Within HSE06+D3, AgSbPoI2 in R3m is found to have an energy of formation of -0.19 eV/atom.
Within DFT-r2SCAN, Ti2AuIn in I4/mmm is found to have an energy of formation of -0.40 eV/atom.
Within DFT-r2SCAN, YbCu2Ge2 in I4/mmm is found to have an energy of formation of -0.48 eV/atom.
CuAl2-type Ta2Ni in I4/mcm was studied in DFT-r2SCAN, where its energy of formation equals -0.25 eV/atom.
GaGeO(BO3) in Pnma was studied in DFT-r2SCAN, where its energy of formation equals -2.00 eV/atom.
Within DFT-HSE06, RbKTeSe2 in Cm is found to have an energy of formation of -0.88 eV/atom.
Within r2SCAN+rVV10, CuSeCN in P63mc is found to have an energy of formation of 0.28 eV/atom.
Within r2SCAN+rVV10, YAgTe2 in P-3m1 is found to have an energy of formation of -1.07 eV/atom.